formula, symmetry, system, theory, remark, "295 K ordinary Hall coeff. (low field, B along a, − for electrons, + for holes) [×10⁻¹⁰ m³/C]", low-field Hall coefficient R_0 for H ∥ b at T = 295 K [×10⁻¹⁰ m³/C], low-field ordinary Hall coefficient R_H at 295 K for B ∥ c [×10⁻¹⁰ m³/C], orientationally averaged weak-field ordinary Hall coefficient at 295 K [×10⁻¹⁰ m³/C]
Ba3Al2Sn2, Immm, "r2SCAN structure, axes a < b < c", r2SCAN + Boltzmann transport with a constant mean free path, this method missed its lab check; the mean Hall coefficient's sign depends on the scattering that is assumed; so anisotropic that a polycrystal's value can lie far from the mean, 11.8, -35.2, -3.24, -8.87